{"formula": "Ir₂As₂TeSe", "sg": "P2₁, no. 4", "xc": "vdW-DF-cx", "remark": "doubtful: it includes the strain energy of another functional's geometry", "IrAsTe–IrAsSe mixing energy (P213 endmembers as reference) [meV atom⁻¹]": 28.01}